Simulation summary

Sc4Rh3Sn (P4/mmm) by DFT-r2SCAN => bulk modulus 116 GPa
Ba2Au7Pb12 (P-3) by DFT-r2SCAN => bulk modulus 52 GPa
WMnIr6 (No. 187) by DFT-r2SCAN => bulk modulus 333 GPa
Pd2CuAl3 (P-3m1) by DFT-r2SCAN => bulk modulus 161 GPa
K2HfGeO5 (No. 129) by DFT-r2SCAN => bulk modulus 82 GPa
LiAlP2Se6 (P-31c) by DFT-r2SCAN => bulk modulus 20 GPa
Al5As3S3 (No. 33) by r2SCAN+rVV10 => bulk modulus 53 GPa
Ni8Cr2O11 (No. 2) by r2SCAN+U => bulk modulus 195 GPa
Sr3Mg3Te2O12 (No. 230) by r2SCAN+rVV10 => bulk modulus 116 GPa
MoTe6O6F30 (No. 2) by r2SCAN+rVV10 => bulk modulus 18 GPa
Co2Sn3 (No. 15) by DFT-r2SCAN => bulk modulus 91 GPa
Ag2HfO3 (No. 193) by DFT-r2SCAN => bulk modulus 109 GPa
Ti6GaC5Sb (No. 156) by DFT-r2SCAN => bulk modulus 182 GPa
Th3Sc3Zr4Pt7Au3Pb7Sn3 (No. 160) by r2SCAN+rVV10 => bulk modulus 117 GPa
Ca3InTe4 (Pm-3m) by DFT-PBEsol => bulk modulus 42 GPa
TaOsAlGe (No. 129) by DFT-r2SCAN => bulk modulus 212 GPa
Y2Rh6B (No. 225) by DFT-r2SCAN => bulk modulus 189 GPa
RaB2O4 (No. 167) by r2SCAN+rVV10 => bulk modulus 44 GPa
La4GaTe3 (P2/c) by r2SCAN+rVV10 => bulk modulus 55 GPa
Sr12GeAs3N4 (No. 204) by DFT-r2SCAN => bulk modulus 50 GPa
Ta24Os5Ir3 (No. 204) by DFT-PBEsol => bulk modulus 265 GPa
Cs2YSb4O12F (No. 148) by r2SCAN+rVV10 => bulk modulus 47 GPa
Ti2BN (No. 11) by DFT-r2SCAN => bulk modulus 228 GPa
CsZr2N3 (P63/mmc) by DFT-r2SCAN => bulk modulus 134 GPa